## OH-terminated amorphous SiO2 (4.1 OH nm⁻²), reaction benzaldehyde → C7H6O* (in which the surface's O-Si bond parts), supercell area of 1.45 nm²
r2SCAN+rVV10 results
remark: this method missed its lab check on barriers; one patch of a glass that a learned potential made; the slab has a lower form
activation barrier (from the adsorbed state): 2.04 eV
transition-state energy (relative to the separated reactants): 0.70 eV

## 2×1-reconstructed Si(001) with rebonded SB steps, otherwise H-terminated, reaction H2Se(g) → SeH* + H* (dissociative adsorption) at two neighbouring rebonded atoms at a step's foot (bare Si and bare Si), surface supercell of 4.73 nm²
RPBE//r2SCAN+rVV10 results
remark: r2SCAN+rVV10 missed its lab check on barriers
activation barrier (from the adsorbed state): -0.08 eV
transition-state energy (relative to the separated reactants): -0.01 eV
reverse barrier: 2.53 eV
overall barrier (largest rise from any state to a later one): 0.07 eV